Q: What does r2SCAN+rVV10 give for a stack of 5 WSe2 monolayers arranged as AbA CaC AcA CaC AbA (site order: bottom to top, uppercase = anion) (remark: not checked against measurements)?
A: The electrostatic potential offset of layer 5 relative to layer 4 (averaged over each layer's atoms, layers labelled from the bottom) is -53.8 mV and the interlayer electron transfer from layer 4 up to layer 5 is 1.49 ×10¹² cm⁻².

Task: estimate the r2SCAN+rVV10 result for a 5-layer stack of BN in Ab Bc Ca Ab Bc stacking (site order: bottom to top, uppercase = anion) (remark: not checked against measurements).
Answer: electrostatic potential offset of layer 5 relative to layer 4 (averaged over each layer's atoms, layers labelled from the bottom) 93.9 mV and interlayer electron transfer from layer 4 up to layer 5 -2.94 ×10¹² cm⁻²